DFT results

tetragonal CoFe₃Te₄ (P4̄m2, tetragonal), biaxial ε_∥ = +3%, (001) plane / rev-vdW-DF2 / density of states within about 0.2 eV of the Fermi level 0.767 states/eV per atom / spin polarisation near the Fermi level 11.79 % / largest spin moment on one atom 2.097 μB / energy relative to the unstrained cell 11.90 meV/atom / mean in-plane stress, positive in tension 2.989 GPa
orthorhombic NbTaAsP (Imm2, orthorhombic), [100] axis strained uniaxially by -1% / GGA-PBE / longest distance from Ta to its first shell of neighbours 2.631 Å / mean transverse strain 0.319 %
orthorhombic Si₃C₂Ge (Imm2, orthorhombic), biaxial ε_∥ = -4.5%, (001) plane / GGA-PBE / density of states within about 0.2 eV of the Fermi level 0.146 states/eV per atom
hexagonal AlB₂N₃ (P6₃/mmc, hexagonal), 3 GPa / PBE+D3(BJ) / lowest optical phonon at the zone centre (negative if imaginary) -334.0 cm⁻¹